{"compound": "Al-Ta co-doped m-ZrO2 (P21/c), 3.12 cat% Al and 3.12 cat% Ta", "system": "stress-free, Zr30AlTaO64 SQS supercell, one configuration", "method": "HSE06 on r²SCAN+rVV10 geometries", "remark": "not checked against measurements", "energy above the polar orthorhombic phase (Pca2_1) [meV per formula unit]": -64.0}
{"compound": "hafnon (HfSiO4)", "system": "F substituting for O, lowest-energy configuration for each charge state", "method": "DFT-r2SCAN", "remark": "a doubtful state; not checked against measurements", "relaxation volume for q = -1, EF at the VBM [Å³]": 4.9, "trace of the relaxation volume tensor for q = -1, EF at the CBM [Å³]": 0.9, "∂E^f/∂ε_biax, (001) plane, tensile ε > 0, q = -1, EF = VBM [meV/%]": 1, "lowest slope of formation energy vs. tensile strain among defect orientations, uniaxial stress along [100], charge -1, Fermi level at the valence band maximum [meV/%]": -15, "maximum strain derivative of the defect formation energy over orientations, uniaxial tension along [100], charge state -1, Fermi level at the VBM [meV/%]": 17}
{"compound": "AlN (10-10) face with all top aluminum sites singly occupied by NH2 and all top nitrogen sites singly occupied by hydrogen", "system": "C atom (in C3H9Si; bonded to 3 H and Si; one of 3 alike) of the adsorbed product of the step N-H* + SiMe3(NMe2) → N-SiMe3* + HNMe2, coverage = 1.08/nm2", "method": "PBEsol ΔSCF on r²SCAN+rVV10 geometries", "remark": "not checked against measurements; the product may have lower forms", "XPS chemical shift of C 1s with respect to C bonded to 3 H and one Si in gaseous (dimethylamino)trimethylsilane [eV]": -1.44}
{"compound": "Si(001)–SiO2 interface model 3", "system": "Si atom (bonded to 1 O at 1.64 Å and 3 Si at 2.32 to 2.35 Å; 3.0 Å from the defect's centre; 2.4 Å into the Si from the interface) at a regular Si-Si bond with added H (charge 0; spin moment 1 μB; 0.5 Å into the Si from the interface) in a stack", "method": "DFT-HSE06", "remark": "one small model of the interface; the passivant doesn't stay bonded at the defect; the named bond stays whole, and another breaks", "ground-state Si partial charge from intrinsic atomic orbitals [e]": 0.47}